ScZr3Rh12 (P4/mmm), neutral Rh vacancy (site 3 of 5), 32-atom cell | r²SCAN | density of electronic states g(E) within roughly 0.4 eV on either side of the Fermi level 0.861 states/eV per atom
HfPd9Zn2 (P4/mmm) | HSE12s | density of electronic states g(E) within roughly 0.4 eV on either side of the Fermi level 0.572 states/eV per atom
Sc3RhGa3Si2 (P31m) | HSE | density of electronic states g(E) within roughly 0.4 eV on either side of the Fermi level 0.241 states/eV per atom
CaPdGa11 (P-1), neutral Ga vacancy (10-fold site), 26-atom cell | GGA-PBEsol | density of electronic states g(E) within roughly 0.4 eV on either side of the Fermi level 0.358 states/eV per atom